## Ru2ZnSi (P4/mmm), (110) surface, 8.2 Å film
WC results
remark: doubtful: it includes the strain energy of another functional's geometry
E_surf: 2.17 J m-2

## PtCuAl(010) surface (Ima2), 6.5 Å film
RPBE results
remark: doubtful: it includes the strain energy of another functional's geometry
E_surf: 1.17 J m-2

## Hf₂ZrCN₂(001) surface (I4/mmm), 6.9 Å film
MACE-MPA-0 (machine-learned potential) results
E_surf: 1.39 J m-2

## Al2AsP (P3m1), (11-20) surface, 5.9 Å film
PBE results
remark: doubtful: it includes the strain energy of another functional's geometry
E_surf: 0.77 J m-2

## LaNi2Si2 (I4/mmm), (100) surface, 8.2 Å film
SevenNet-0 (machine-learned potential) results
E_surf: 1.06 J m-2

## NiFe (Pmmn), (100) surface, 6.3 Å film
r²SCAN results
remark: doubtful: it includes the strain energy of another functional's geometry
E_surf: 2.38 J m-2

## Li₂SiO₃ (lithium metasilicate) (Cmc2₁), (110)-oriented surface, 14.0 Å film
PBEsol results
E_surf: 0.98 J m-2

## In₃PAsSb(112̄0) surface (P3m1), 8.7 Å film
PBE results
remark: doubtful: it includes the strain energy of another functional's geometry
E_surf: 0.36 J m-2

## KAlMo₂O₈ (potassium aluminum molybdate) (P3̄m1), (101̄0)-oriented surface, 4.9 Å film
PBE results
E_surf: 1.92 J m-2

## InAl₂Sb₃(010) surface (Imm2), 20.2 Å film
PET-OMAD-S (machine-learned potential) results
E_surf: 0.59 J m-2

## LaB₅P(110) surface (P4mm), 11.9 Å film
PBE results
remark: doubtful: the cells may differ in a second way, such as a distortion that only some of them made, so their differences needn't come from the stated change
E_surf: 0.75 J m-2

## TaWMo (Fmm2), (100) surface, 4.7 Å film
LDA results
E_surf: 3.87 J m-2

## ZrMoN₂(112̄0) surface (P6̄m2), 4.5 Å film
PBE results
E_surf: 1.52 J m-2

## ordered NbAs₀.₅P₀.₅(010) surface (Imm2), 6.9 Å film
PET-OMat-S (machine-learned potential) results
E_surf: 2.31 J m-2

## LaSi₂NbO₈(100) surface (I4̄m2), 3.4 Å film
optB88-vdW results
remark: doubtful: it includes the strain energy of another functional's geometry
E_surf: 1.10 J m-2

## HfTiNbN3 (Imm2), (010) surface, 8.7 Å film
r²SCAN results
E_surf: 1.56 J m-2

## NiS (nickel(II) sulfide) (Fm3̄m), (110)-oriented surface, 13.2 Å film
r²SCAN results
remark: doubtful: it includes the strain energy of another functional's geometry
E_surf: 0.88 J m-2

## KCu₃S₂(100) surface (C2/m), 13.2 Å film
PET-OMAD-S (machine-learned potential) results
E_surf: 0.43 J m-2

## monoclinic GaAlO₃(100) surface (C2/m), 17.5 Å film
rSCAN results
remark: doubtful: it includes the strain energy of another functional's geometry
E_surf: 0.83 J m-2

## CdZnSe2 (R3m), (11-20) surface, 4.1 Å film
PBEsol results
E_surf: 0.28 J m-2

## Mo (molybdenum), (111)-oriented surface, 4.5 Å film
MACE-MPA-0 (machine-learned potential) results
E_surf: 3.05 J m-2
measured: Mo (Im-3m): mean surface energy = 1.96 J/m² (solid at melting point)

## MnFe(110) surface (Pm3̄m), 11.6 Å film
LDA results
remark: doubtful
E_surf: 3.11 J m-2

## LiNbO2 (P63/mmc), (11-20) surface, 7.2 Å film
PBEsol results
E_surf: 2.44 J m-2

## cubic nickel diphosphide(001) surface (Pa3̄), 13.5 Å film
PBEsol results
E_surf: 1.25 J m-2